First-principles data

Formula	Symmetry	System	Functional	Result
KAsF₄	C2, monoclinic	(001)-plane biaxial strain: -0.75%	r2SCAN	static dielectric constant 6.2
barium zincate (BaZnO₂)	P3₁21, trigonal	under uniaxial strain of -1.2% in the [0001] direction	HSE06	computed min. direct gap 4.009 eV